formula  system  method  remark  O-Hf bond length (min) [Å]  longest O–Hf bond [Å]  O–Sn bond length to the adsorbate [Å]
HfO₂(-111) (monoclinic, hydroxylated, 2.3 terminal OH nm⁻² + 2.3 bridging OH nm⁻²)  surface O atom (bonded to 3 Hf, and to Sn of the adsorbate; 1.1 Å below the adsorbate-free surface's top heavy atom) beside reacted Sn(NMe2)4 (turned into C8H25N4Sn (with H from the slab, on Hf and O)), coverage 0.76 per nm²  r2SCAN+rVV10  other products may be lower  2.20  2.33  2.23